Computed values

When NbTaBi₂O₈ (space group #6) is calculated with TPSS (remark: doubtful: it includes the strain energy of another functional's geometry), the E_form is -2.0 eV per atom.
When the (110) surface of TiSi (space group Fm-3m) (3.6 Å film) is calculated with PBE (remark: doubtful), the density of states N(E) averaged over approximately EF ± 0.2 eV is 0.994 states/eV per atom.
When the (11-20) surface of ScInO3 (space group R3c) (5.4 Å film) is calculated with PBEsol, the electron affinity is 4.5 eV.
We ran PBE on a sheet of MnSbSe3 (remark: not the ground state) and found that its net magnetization is 0.6 μB/atom.
We ran PBEsol on monoclinic PdBi₂(110) surface (thickness t = 8.2 Å) and found that its vacuum work function is 4.1 eV.
We ran PBE on Al₂PtIr (space group #123) and found that its atomic volume is 14 Å^3/atom.
We ran PBEsol on zinc-blende boron monophosphide(110) surface (thickness t = 6.4 Å) and found that its average nearest-neighbor distance is 1.909 Å, its distance between the top and bottom atomic planes of the slab is 5.081 Å and its min. internuclear distance is 1.888 Å.
We ran PBEsol+D3 on In₃AsSb₂(100) surface (space group #44) (thickness t = 9.2 Å) and found that its ionisation energy is 4.6 eV.
When cadmium incorporated on the gallium sublattice (site 2 of 2) in AlGa₂In₃N₆ (space group #156) (substituted fraction x = 1/6) is calculated with LDA, the computed maximum bandgap in the neighbourhood of the Fermi energy is 0.282 eV and the computed E_LUMO − E_HOMO is 0.000 eV.
We ran PBEsol on SnGeS₂Se₂ (space group #6) (remark: doubtful: the gap is so narrow that the bands may be inverted) and found that its effective mass of electrons is 0.38 mₑ.
We ran PBE+D3(BJ) on an ultrathin sheet of NbVSe₄ (space group #10) (1L) and found that its energy of cleavage is 0.6 J/m^2.
We ran PET-OMat-S (machine-learned potential) on a neutral tungsten vacancy defect in Mo₃WN₄ (space group #164) (32-atom cell, chemical potentials of the pure elements) and found that its formation energy is -0.7 eV.
When In substituting for Al in gamma-TiAl (space group P4/mmm) (1 in 16) is calculated with LDA (remark: doubtful: it includes the strain energy of another functional's geometry), the substitution energy E_sub is 0.4 eV.
When orthorhombic palladium diselenide(100) surface (thickness t = 12.6 Å) is calculated with PBEsol, the density of states N(E) averaged over approximately EF ± 0.2 eV is 0.484 states/eV per atom.
When Ga₂In₃As₅(100) surface (space group #44) (thickness t = 4.2 Å) is calculated with WC, the ionisation energy is 5.1 eV.
We ran SevenNet-0 (machine-learned potential) on LiNaH₄O₂Cl₂ (space group #63) and found that its Debye temperature (elastic) is 342.8 K.
When GaAlN₂ (space group #156) is calculated with PBEsol, the atomic volume is 11 Å^3/atom.
We ran PBE on a neutral Co-on-Fe antisite in FeCoNi (space group P3m1) (27-atom cell, from the pure elements) and found that its formation energy is -0.1 eV.
When LaMg2Al3 (space group P6/mmm) is calculated with PBEsol, the unit-cell edge length a is 5.697 Å and the c-axis length is 4.588 Å.
When the (100) facet of ruthenium diboride (RuB₂) (space group #59) (thickness t = 7.1 Å) is calculated with PBEsol, the surface energy γ is 2.9 J/m^2.
When gallium monosulfide (GaS) (space group #186) is calculated with LDA, the computed band gap is 1.3 eV. Experiment gives GaS (phase not stated) a band gap of 2.53 eV (single crystal, 298 K, indirect).
We ran PBEsol on Li₂Cs₂Br₃Cl (space group #99) and found that its atomic volume is 31 Å^3/atom.
We ran PBE on ZnMgSe₂ (space group #123) and found that its unit-cell edge length a is 3.848 Å, its c-axis length is 5.446 Å, its calculated density is 5.099 g/cm^3, its average nearest-neighbor distance is 2.721 Å and its min. internuclear distance is 2.721 Å.
We ran LDA on SnSi₄C₅ (space group #156) and found that its computed maximum bandgap in the neighbourhood of the Fermi energy is 0.560 eV and its computed E_LUMO − E_HOMO is 0.560 eV.